{"formula": "Chevrel-phase YMo6S8", "sg": "R-3", "xc": "DFT (r2SCAN)", "density of states N(E) averaged over approximately EF ± 0.4 eV [states/eV per atom]": 0.361}
{"formula": "Bi3 In1 Se6", "sg": "Cm, no. 8", "case": "Ge replacing Bi (Ge_{Bi}) (site 1 of 3), 1 in 9", "xc": "PET-OMat-S+D3(BJ) (machine-learned potential)", "ΔE_sub [eV]": 0.49}